Within rev-vdW-DF2, an ordered monolayer of the thiol C12H26S (R-SH → RS* + ½ H2, R = dodecyl) on bare Pt(111) (3.75 molecules per nm², 1 per cell) (remark: this kind of calculation missed its lab check; such changes were mostly too negative) is found to have a work function difference (coated minus uncoated) of -2.11 eV.